Simulation summary

Dy4Ni3Ir (space group Pmm2) by r2SCAN meta-GGA → bulk modulus K 90 GPa
Ca3SnTe4 (space group P4/mmm), (111) slab by r2SCAN+rVV10 → surface energy per unit area 0.49 J m-2
CdZn2Se3 (space group Cc), (22-1) surface by r2SCAN meta-GGA → surface energy per unit area 0.53 J m-2
Nb5Se2S2 (space group C2/m) by r2SCAN meta-GGA → ρ_calc 7.02 g cm⁻³, energy relative to competing phases 17 meV per atom, cohesion energy 5.69 eV/atom, DOS at EF 0.51 per eV per atom